{"formula": "ordered AlSb0.5As0.5", "sg": "P-4m2", "case": "Ru_Al center, alloy with ordered site occupancies", "xc": "HSE06", "nearest-neighbour Ru–As distance, charge state +1 [Å]": 2.39, "ruthenium displacement from the lattice site in the +1 charge state [Å]": 0.10, "nearest-neighbour Ru–As distance, charge state 0 [Å]": 2.42, "ruthenium displacement from the lattice site in the 0 charge state [Å]": 0.21, "nearest-neighbour Ru–As distance, charge state -1 [Å]": 2.41, "ruthenium displacement from the lattice site in the -1 charge state [Å]": 0.35}